DFT results

SiGe (F-43m) with Zn on 3.12% of the Si sites (7.3×10²⁰ cm⁻³), ordered alloy, periodic array of neutral dopants, at the undoped r2SCAN lattice, site symmetry -43m by r2SCAN (remark: not checked against measurements) => ⟨d_NN⟩ around Zn 2.405 Å, Zn offset from the regular lattice position 0.00 Å, average first-nearest-neighbor (1NN) distance at the host site prior to substitution 2.402 Å